DFT results

PET-OMat-S (machine-learned potential) predicts that trigonal ZrCaTeO6 in P312 has a polycrystalline shear modulus in the Voigt-Reuss-Hill approximation of 43.44 GPa, a Hill-averaged Young's modulus of 112.3 GPa, an elastic constant C11 of 212.9 GPa, an elastic constant C12 of 105.8 GPa, an elastic constant C13 of 45.62 GPa and an elastic constant C33 of 94.09 GPa.